Computed values

| formula | symmetry | case | functional | remark | result |
|---|---|---|---|---|---|
| baddeleyite-type HfO2 | - | In incorporated on the Hf sublattice neighboring Ta incorporated on the Hf sublattice | DFT-HSE06 | - | pair binding energy for In_Hf^{×} + Ta_Hf^{•} -> (In_Hf-Ta_Hf)^{•} (isolated defects minus complex) 0.08 eV; pair binding energy for In_Hf′ + Ta_Hf^{•} -> (In_Hf-Ta_Hf)^{×} (isolated defects minus complex) 0.31 eV; pair binding energy for In_Hf′ + Ta_Hf^{×} -> (In_Hf-Ta_Hf)′ (isolated defects minus complex) 0.09 eV; pair binding energy for In_Hf′ + Ta_Hf′ -> (In_Hf-Ta_Hf)′′ (isolated defects minus complex) -0.12 eV |
| monoclinic ZrO2 | P21/c | Mg incorporated on the Zr sublattice neighboring Mg incorporated on the Zr sublattice | DFT-HSE06 | the host may rearrange around Mg_Zr–Mg_Zr(-1) | pair binding energy for Mg_Zr′ + Mg_Zr^{×} -> (Mg_Zr-Mg_Zr)′ (isolated defects minus complex) 1.23 eV |